First-principles data

DD-r2SCAN run on cubic In₂O₃, complex of substitutional N on the O site and substitutional Sn on the In site, ground-state structure at each charge state q (remark: the pair may not be bound; not checked against measurements) finished: relaxation volume in charge state +2 with the Fermi level at the valence band maximum = 1.3 Å^3, relaxation volume for q = +2, EF at the CBM = 12.7 Å^3, minimum dE_f/dε over defect orientations for biaxial tensile strain in the (001) plane, q = +2, EF at the VBM = -107 meV/%, biaxial strain coefficient of the defect formation energy ((001) plane, tensile positive), highest value over all orientations, charge state +2, Fermi energy at the valence-band edge = 116 meV/%, dE_f/dε for uniaxial stress ∥ [110] (ε > 0 in tension, q = +2, EF = E_VBM, min. over orientations) = -58 meV/%, max ∂E_form/∂ε for [110] uniaxial stress, tension positive, maximum taken over orientations, charge state q = +2, εF = VBM = 83 meV/%
r2SCAN+rVV10 run on hydroxylated α-cristobalite SiO₂(101) (single silanols, 4.9 OH/nm²), band of the Si-O stretch of OH bonded to Si (mixed with the bend of OH bonded to Si; motion of the slab's own bonds; the lower in wavenumber of 2 such; 2 modes per cell) at the reacting site before the step O-SiMe3* + ZrCp(NMe2)3 → O-Zr(C5H5)(NMe2)2* + SiMe3(NMe2) (earlier: SiMe3(NMe2) binds at O-H and loses NMe2 as HNMe2), computational cell 1.6 nm² in area (remark: not checked against measurements) finished: IR intensity per cell with the field normal to the surface = 200 km/mol
B3LYP-D4/C-PCM run on the aqueous cleavage of the Si-O bond of Si(OH)3-OH by F⁻, 2 further explicit waters, etchant at 1 mol/L, associative path (remark: this method missed its lab check) finished: G(top) − G(bottom) at 25 °C for the two points that set the ωB97M-V barrier = 74.7 kJ/mol
PBEsol run on uncovered (0001) face of ruthenium, band of the C-H stretch of CH bonded to two C (one mode per cell) at the reacting site before the step C5H5* + H* → CpH (earlier: CpH dissociates at a bond to H), computational cell 1.0 nm² in area (remark: such values missed their lab check in r2SCAN+rVV10) finished: harmonic wavenumber = 2903 cm⁻¹
r2SCAN+rVV10 on rev-vdW-DF2 geometries run on bare Ir(111), ordered monolayer of the amine C6H7N (R-NH2 → RNH2*, R = phenyl), 3.93 molecules per nm², 2 per cell (remark: this kind of calculation missed its lab check; such changes were mostly too negative) finished: work function shift ΔΦ on coating = -2.69 eV
HSE06-D3(BJ)//r2SCAN+rVV10 run on β-Si₃N₄(0001) (NH₂: 6.0 nm⁻², NH: 6.0 nm⁻²), etch step (*N)2(*NH)SiBr + H2O(g) → (*N)2(*NH)Si(OH) + HBr(g) (H2O replacing Br), simulation box with 1.50 nm² in-plane area finished: calculated pre-reaction bandgap of the thin slab with surface states = 4.42 eV, vacuum-referenced highest occupied eigenvalue of the slab prior to the step = -5.16 eV, E_LUMO (slab, before reaction, vs. vacuum) = -0.74 eV, calculated E_LUMO − E_HOMO of the reacted thin slab (surface states counted, any gas product removed) = 4.16 eV, E_HOMO − E_vac of the slab (after the step, any gaseous product desorbed) = -4.83 eV, slab LUMO energy vs. vacuum after reaction, with any gas-phase product removed = -0.67 eV
r2SCAN ΔSCF on r2SCAN+rVV10 geometries run on bare TiN(100), Ti atom (bonded to 4 F, and to N of the surface) of intact adsorbed TiF4, coverage 0.86 per nm² (remark: its lab check passed, but had no case like this; its calibration, in a metal, may not carry over; less sure for a transition metal in a compound) finished: Ti 2p3/2 BE (vs. EF, one-point calibration to experiment) = 455.43 eV
r2SCAN+rVV10 run on vitreous GeSe₂, reaction Ge-Se + NH3 → Ge-NH2 + H-Se of one molecule with one Ge-Se bond, mean from a sample of 3 typical bonds (remark: barely checked against measurements; a learned potential made the glass; probably about 0.2 eV too low, to judge by coupled cluster on molecules; a higher saddle may lie on the way; at some sites a higher saddle may lie on the way) finished: E(TS) − E(free molecule) − E(empty glass) = 1.20 eV, barrier height from the molecule's lowest-energy configuration adjacent to the bond = 1.29 eV
RPBE on r2SCAN+rVV10 geometries run on wurtzite AlN(0001) film sandwiched between O-terminated RuO₂(101) electrodes under short-circuit conditions, 8 cation planes thick, rutile RuO2 strained to fit the film, single domain, polarized from bottom to top, with one N vacancy in the outermost layer at the bottom interface, one per 50 Å², neutral cell (remark: not checked against measurements; an electrode reconstructed; the defect may be spread over several sites) finished: uncorrected vacancy formation energy referenced to N₂ at 0 K = -1.99 eV
HSE06 on r2SCAN geometries run on amorphous GaZnO_x (Ga/Zn = 2/1), O atom (bonded to 2 Ga and 1 Zn; 2.79 Å from the defect) at an O vacancy holding two H (charge 0; as two H on metals; the missing O was bonded to 3 Ga; nearest metals Ga at 1.8 Å, Ga at 2.1 Å, Ga at 2.2 Å, Zn at 3.4 Å and Ga at 3.5 Å) (remark: such values missed their lab check; a learned potential made the glass) finished: ¹⁷O QCC (C_Q) = 4.37 MHz
HSE06 + one-dimensional multiphonon theory run on beta-Ga₂O₃ (C2/m), complex of substitutional Hf on the Ga site and a vacant O site, 6 O around the Ga site (mean 2.00 Å) and 3 Ga around the O site (mean 1.87 Å), M = 1 μ_B for charge +2, 0 μ_B for charge +1, charge +2 in its metastable form (remark: one charge is never the lowest (negative U); the pair isn't bound at some charges; from an extrapolated curve; other routes probably dominate; such values missed their lab check badly, and real capture can be far faster) finished: direct MPE electron capture cross section at 300 K (initial charge +2) = 1.3e-15 cm², direct MPE electron capture cross section at 150 K (initial charge +2) = 2.4e-16 cm², direct MPE electron capture cross section at 450 K (initial charge +2) = 4.7e-15 cm², Cn (300 K, direct multiphonon capture, defect charge q = +2 before capture) = 2.8e-08 cm³/s, Eσ for electron capture near 300 K, initial charge state q = +2 = 0.08 eV
HSE06 on r2SCAN geometries run on amorphous In-Ga oxide (In:Ga = 3:1), In atom (bonded to 5 O and 1 H; to 6 O without the defect; 2.32 Å from the defect) at an O vacancy holding one H (charge +1; as H on metal; the missing O was bonded to 3 In and 1 Ga; nearest metals Ga at 1.8 Å, In at 2.2 Å, In at 2.3 Å, In at 2.8 Å and Ga at 3.4 Å) (remark: such values missed their lab check, which had only other elements; a learned potential made the glass) finished: ¹¹⁵In C_Q = 193 MHz
rev-vdW-DF2 run on hydroxylated anatase TiO₂(001) at a terminal-OH coverage of 4.7 per square nanometre, band of the O-H stretch of OH bonded to Ti (one mode per cell), computational cell 1.3 nm² in area (remark: not checked against measurements; the real surface's full reconstruction is left out) finished: IR intensity per cell with the field normal to the surface = 70 km/mol
PW6B95-D3(BJ)//ωB97X-D3(BJ) run on the reactant complex of the gas-phase ligand exchange WO(CH3)3Cl + Al(CH3)3 → WO(CH3)4 + Al(CH3)2Cl, singlet (remark: not checked against measurements) finished: relative enthalpy ΔH at 298 K (isolated reactants taken as zero) = -64.7 kJ/mol
r2SCAN on r2SCAN+rVV10 geometries run on bare wurtzite ZnO(10-10), adsorbed product of the step GaMe3 → GaMe2* + Me*, coverage 0.75 per nm² (remark: the product may have lower forms) finished: change in vacuum level on adsorption (after minus before) = -0.09 eV
HSE06-D3//r2SCAN+rVV10 run on HBr on the fluorinated α-Al₂O₃ (11̄02) face with 8.2 on-top F and 8.2 bridging F per square nanometre, coverage 0.82 × 10¹⁴ cm⁻², molecular state (remark: not checked against measurements; the surface is metastable, as it has a lower form) finished: adsorption energy E_ads (negative = exothermic) = -0.24 eV
rev-vdW-DF2//r2SCAN+rVV10 run on bare Co(0001), reaction NMe2* → NMe* + CH3* (ligand's decomposition on a metal; following HNMe2 → NMe2* + H), 0.84 nm² cell (remark: not checked against measurements) finished: activation barrier = 1.26 eV, energy barrier of the reverse step = 1.73 eV
ωB97X-D3(BJ) run on gas-phase reaction MoCp2 + Si(OOH)(OSiH3)3 → MoH(OOSi(OSiH3)3)Cp2, second reactant: a molecular model of a hydroperoxide; surface modeled: silica finished: Hirshfeld partial charge on the Mo atom of the first reactant = 0.36 e, second reactant's reacting H–O bond length = 0.97 Å, H-O Mayer BO (reacting bond, reactant 2) = 0.96
PBEsol run on interfacial N in the Rh(111)/Si₃N₄(0001) coincidence interface (beta polymorph of Si₃N₄), solute coverage 1 atom per 1.56 nm², 25:3 coincidence cell, 30° rotation, Si₃N₄ strained 2% and 2% (remark: the same calculation in r2SCAN missed its lab check; an idealized interface, with no sites tried inside the Si3N4; the fracture surfaces are metastable; includes a transfer of charge that parted faces wouldn't have) finished: ΔW_sep per solute atom (Rice-Wang), solute on the Si₃N₄ fracture surface, negative for embrittlement = 0.67 eV
LAK on r2SCAN geometries run on amorphous InGaO_x (In/Ga = 2/1), O atom (neighbours Ga at 1.90 Å (which has 4 O), In at 2.06 Å (4 O), In at 2.16 Å (5 O); 2.0 Å from the defect) at an O vacancy holding one H (charge -1; as H on metal; the missing O was bonded to 3 In and 1 Ga; nearest metals In at 1.9 Å, Ga at 2.1 Å, In at 2.1 Å, In at 2.6 Å and In at 3.3 Å) (remark: such values missed their lab check; a learned potential made the glass; the structure isn't a minimum in HSE06; it may ionize in a larger cell; metals trap two of the electrons, and in HSE06 such forms are almost never as stable as charge +1; the sign means little, as η is near 1) finished: ¹⁷O QCC (C_Q) = -4.84 MHz, quadrupole asymmetry parameter η = 0.85
PBEsol run on InAs (F-43m), under a constant hydrostatic pressure of 4 GPa, in shear on (111) along [11-2], other stresses relaxed, stress and strain counted from the hydrostatic state finished: shear stress based on instantaneous area at a shear strain γ of 21% = 2.40 GPa, shear stress based on instantaneous area at a shear strain γ of 24.5% = 2.49 GPa, shear stress based on instantaneous area at a shear strain γ of 28% = 2.47 GPa, shear stress based on instantaneous area at a shear strain γ of 31.5% = 2.33 GPa
r2SCAN+rVV10 run on bare Mo(110), C atom (in C4H11NSi; bonded to 2 H, N and C) of reacted SiH3(NEt2) (split into C4H11NSi (on Mo) and 2 × H (on Mo)), coverage 0.89 per nm² (remark: other products may be lower) finished: smallest bonded C–H distance = 1.09 Å, maximum C–H bond length = 1.10 Å, bond distance R(C–N) = 1.49 Å, carbon–carbon bond length = 1.52 Å, height along the surface normal, measured from the adsorbate-free slab's topmost heavy atom = 3.3 Å
PBEsol ΔSCF on r2SCAN geometries run on amorphous SiO₂ sandwiched between TiN(001) electrodes with 1.7 additional O atoms/nm², Si atom (bonded to 2 O at 1.66 to 1.75 Å, 1 N at 1.90 Å and 1 Ti at 2.57 Å; 3.4 Å from the defect's centre; 2.0 Å into the amorphous SiO2 from the electrode's outer plane) at F on O's site (2.0 Å into the amorphous SiO2 from the electrode's outer plane) in a stack (remark: atoms' shifts narrowly missed their lab check; one small model of the interface; the oxide's binding energies are probably too high) finished: Fermi-level-referenced Si 2p binding energy (calibrated with one measured line) = 101.42 eV
DD-PBE0 on HSE06 geometries run on cubic MgO (Fm3̄m), complex of substitutional Ga on the Mg site and a vacant O site, charge 0, spin 1/2, about C4v symmetry, nucleus: Mg with 5 O at 2.06 to 2.11 Å, 2.86 Å from the atom with the most spin, mean of 4 alike (remark: the isotropic part lacks core polarization) finished: ²⁵Mg Fermi contact term a_iso = -6.36 MHz, b(²⁵Mg) = (A∥ − a)/2 = -0.75 MHz
r2SCAN+rVV10//rev-vdW-DF2 run on reaction Cu(iPr-amd)* → Cu* + iPr-amd* on Al-terminated θ-CuAl2(001) precovered with 5.5 C2H5 per nm², 1.83 nm² cell, iPr-amd: N,N'-diisopropylacetamidinate (remark: the same calculation in rev-vdW-DF2 missed its lab check on clean surfaces' barriers; the surface itself rearranges; the layer rearranges into a higher form than its reference, and a lower one may exist) finished: transition-state energy referenced to the vapour-phase reactant = -1.64 eV, ΔEa,app (covered − clean), with gas-phase reference states = 2.30 eV
DD-PBE0 on HSE06 geometries run on hexagonal BN, complex of a B-on-N antisite and substitutional Be on the B site, at the measured lattice, charge 0, spin 1/2, about Cs symmetry, nucleus: Be with 3 N at 1.59 to 1.92 Å, part of the defect, 2.15 Å from the atom with the most spin finished: A_iso(⁹Be) = -6.40 MHz, ⁹Be anisotropic hyperfine parameter b (A∥ = a + 2b) = -1.63 MHz, integrated spin magnetization in the atom's Voronoi volume = 0.088 electrons
HISS run on tetragonal rutile SnO₂, substitutional Ir on the Sn site, spin-polarized, total moment 1 μB at charge state +2 and 2 μB at charge state +1 (remark: such values missed their lab check) finished: vertical emission energy for radiative electron capture at charge state +2 = 2.68 eV, vertical absorption energy for exciting a valence band electron to the defect at charge +2 = 1.37 eV
rev-vdW-DF2 with HSE06 band edges run on triclinic Ge₄Se₃S (P1̄), substitutional H on the Se site, ordered alloy phase, 2i site with 3 Ge in the first coordination shell, ⟨d⟩ = 2.57 Å, atoms exchanged with pure-element reservoirs (remark: not checked against measurements) finished: midgap formation energy = 2.08 eV, equilibrium charge state for a mid-gap Fermi level = -1 e
r²SCAN run on diamond cubic Si, complex of C at a substitutional site and a Co interstitial, ground-state structure at each charge state q (remark: the pair may not be bound) finished: relaxation volume in charge state +1 with the Fermi level at the valence band maximum = -20.8 Å^3, relaxation volume for q = +1, EF at the CBM = -23.6 Å^3, minimum dE_f/dε over defect orientations for biaxial tensile strain in the (001) plane, q = +1, EF at the VBM = 150 meV/%, biaxial strain coefficient of the defect formation energy ((001) plane, tensile positive), highest value over all orientations, charge state +1, Fermi energy at the valence-band edge = 177 meV/%, dE_f/dε for uniaxial stress ∥ [110] (ε > 0 in tension, q = +1, EF = E_VBM, min. over orientations) = 70 meV/%, max ∂E_form/∂ε for [110] uniaxial stress, tension positive, maximum taken over orientations, charge state q = +1, εF = VBM = 85 meV/%
LAK on r2SCAN geometries run on a-InGaZnO (In:Ga:Zn = 1:3:2), O atom (of those within 4 Å) whose 1s level changes most at interstitial H (charge -1) (remark: such values missed their lab check; a learned potential made the glass; some sites aren't minima in HSE06; some sites include a lasting rearrangement of the glass; most sites probably have a lower form) finished: mean magnitude of the ¹⁷O quadrupolar coupling constant C_Q over 31 sites = 3.68 MHz, smallest absolute ¹⁷O quadrupole coupling constant C_Q among 31 sites = 1.36 MHz, largest absolute ¹⁷O quadrupole coupling constant C_Q among 31 sites = 6.11 MHz, 1σ spread in the magnitude of C_Q(¹⁷O) across 31 sites = 1.27 MHz, ¹⁷O NMR quadrupolar coupling magnitude abs(C_Q), averaged over the 8 sites with 2 O–Ga and 1 O–Zn bonds each = 4.98 MHz, ¹⁷O NMR quadrupolar coupling magnitude abs(C_Q), averaged over the 3 sites with 2 O–Ga and 2 O–Zn bonds each = 2.74 MHz
r2SCAN on HSE06 geometries run on HfZrO4 (Pc), Sc on Hf's site next to interstitial H, polar orthorhombic phase, Hf and Zr in alternate (001) planes, charge -1, spin 1/2, about C1 symmetry, nucleus: Zr with 7 O at 2.04 to 2.29 Å, 3.55 Å from the atom with the most spin (remark: hardly checked against measurements for such a metal; this charge is never the stable one; much of the isotropic part may be the PAW potential's error; the isotropic part is numerically unsure by about 3 MHz; the orbital term is left out, and may be large; the isotropic part lacks core polarization; in a test radical the isotropic part was over 25% off the all-electron value) finished: a_iso(⁹¹Zr) = -8.94 MHz
rev-vdW-DF2 on r2SCAN+rVV10 geometries run on amorphous SiOCN with 11% H (modelled as Si40O40N18C10H14), reaction Si-C + CH3OH → Si-OCH3 + H-C of one molecule with one Si-C bond, at one 1.84 Å bond picked as typical, with the attacked Si bonded to 1 O and 3 C, and the leaving C to 2 H and 2 Si at angles of 105°, 109° and 114° to the bond (remark: not checked against measurements; the glass is a bond-switching model) finished: pre-reaction complex (PRC) formation energy from the free gas molecule and the empty glass host = -0.80 eV